| Compound | Space group | System | Functional | Remark | Result |
|---|---|---|---|---|---|
| C49 hafnium disilicide | Cmcm | - | r²SCAN | - | density of states within about 0.4 eV of the Fermi level 0.244 states/eV per atom |
| cubic In1 Mg7 | Fm-3m | - | r2SCAN+SOC | doubtful | density of states within about 0.4 eV of the Fermi level 0.375 states/eV per atom |
| monoclinic Pt1 Si4 Ti3 | Pm | neutral Ti-site vacancy (site 1 of 3), 32 atoms/cell | r²SCAN | - | density of states within about 0.4 eV of the Fermi level 0.518 states/eV per atom |
| HfPdGa | P-62c | In substituting for Pd (10-fold site), 1 in 12 | GGA-PBEsol | - | density of states within about 0.4 eV of the Fermi level 0.407 states/eV per atom |
| monoclinic Nb5 Pt1 Ru6 | C2/m | Ta replacing Nb (site 3 of 3), 1-in-10 replacement | GGA-PBEsol | - | density of states within about 0.4 eV of the Fermi level 0.745 states/eV per atom |
| orthorhombic Cu4 Ge3 Sn1 Y2 | C222 | Pt replacing Cu (site 3 of 3), 1-in-12 replacement | GGA-PBEsol | - | density of states within about 0.4 eV of the Fermi level 0.331 states/eV per atom |
| A15 W3Si | Pm-3n | neutral W vacancy, 32-atom cell | r2SCAN+D3(BJ)+SOC | - | density of states within about 0.4 eV of the Fermi level 0.422 states/eV per atom |
| tetragonal In8 Ni1 Sc2 | P4/mmm | - | GGA-PBEsol | - | density of states within about 0.4 eV of the Fermi level 0.402 states/eV per atom |
| TiS | P-6m2 | W substituting for Ti, 1 in 18 | HSE | - | density of states within about 0.4 eV of the Fermi level 0.220 states/eV per atom |
| Sn4S5Te3 | Pm | - | r²SCAN | - | density of states within about 0.4 eV of the Fermi level 0.130 states/eV per atom |
| orthorhombic Hf1 Ni1 P1 | Pnma | neutral Ni-site vacancy, 24 atoms/cell | GGA-PBEsol | - | density of states within about 0.4 eV of the Fermi level 0.472 states/eV per atom |
| cubic As1 Mn2 Ni1 | F-43m | - | optPBE-vdW | - | density of states within about 0.4 eV of the Fermi level 0.915 states/eV per atom; spin polarisation near the Fermi level 0.39 %; largest spin moment on one atom 2.850 μB |
| hexagonal Au1 N3 Ti4 | P6_3/mmc | B replacing N (site 2 of 2), with 16.7% boron | r²SCAN | - | density of states within about 0.4 eV of the Fermi level 0.481 states/eV per atom |
| rhombohedral C1 N1 V1 Zr1 | R-3m | neutral antisite Zr on the vanadium sublattice, 32 atoms/cell | GGA-PBEsol | - | density of states within about 0.4 eV of the Fermi level 0.396 states/eV per atom |
| trigonal C3 Si2 W1 | P3m1 | - | WC | - | density of states within about 0.4 eV of the Fermi level 0.301 states/eV per atom |
| hexagonal Ni1 Pr1 Zn1 | P-62m | - | HSE | doubtful: it relaxed to a cell whose proportions differ from the given one's by over 8% | density of states within about 0.4 eV of the Fermi level 0.547 states/eV per atom; spin polarisation near the Fermi level 2.00 %; largest spin moment on one atom 2.043 μB |
| rhombohedral Ag1 Sb1 Sn2 | R-3m | Bi replacing Sn, 1-in-14 replacement | r²SCAN | - | density of states within about 0.4 eV of the Fermi level 0.421 states/eV per atom |
| cubic Al1 Mn4 W1 | F-43m | Mo replacing Mn, 1-in-16 replacement | r²SCAN | - | density of states within about 0.4 eV of the Fermi level 0.713 states/eV per atom; spin polarisation near the Fermi level 41.23 %; largest spin moment on one atom 1.743 μB |
| Cu2 Sb2 Se5 | - | neutral Se-site vacancy (next to 2 Cu) in a sheet, 36 atoms/cell | r2SCAN+SOC | - | density of states within about 0.4 eV of the Fermi level 0.468 states/eV per atom |
| monoclinic As1 Bi2 Te1 Y4 | P2/m | - | optB88-vdW | - | density of states within about 0.4 eV of the Fermi level 0.326 states/eV per atom |
| tetragonal Hf3 N5 Ti2 | I4/mmm | Pb replacing Hf (site 2 of 2), 1-in-15 replacement | GGA-PBEsol | - | density of states within about 0.4 eV of the Fermi level 0.388 states/eV per atom |
| PtAuBi6 | C2/m | neutral Pt vacancy, 32-atom cell | GGA-PBEsol | - | density of states within about 0.4 eV of the Fermi level 0.483 states/eV per atom |
| monoclinic Au6 Ba2 In3 Tl3 | Pm | - | r²SCAN | - | density of states within about 0.4 eV of the Fermi level 0.355 states/eV per atom; energy of mixing from BaAu3In3 and BaAu3Tl3 in the Pmmn structure -0.504 meV/atom; Poisson's ratio (Hill average) 0.334; longitudinal speed of sound in a polycrystal 2.759 km/s; transverse speed of sound in a polycrystal 1.377 km/s; elastic Debye temperature 156.5 K |
| Pd5AgSe | P4/mmm | - | r²SCAN | - | density of states within about 0.4 eV of the Fermi level 0.501 states/eV per atom |